(101) surface of α-cristobalite SiO$_{2}$ with 4.9 Q³ silanols/nm², band of the bend of OH bonded to Hf (one mode per cell) at the reacting site after the step Hf-O-H* + ZnEt2 → Hf-O-ZnEt* + C2H6 (earlier: HfCl4 binds at O-H and loses Cl as HCl, then H2O replaces the grafted group's Cl with OH, releasing HCl (three times)), A$_{cell}$ = 1.6 nm² | r2SCAN+rVV10 (remark: not checked against measurements; the product may have lower forms; less sure, as it couples to atoms that were held) | infrared intensity (per cell, field normal to the surface): 20 km/mol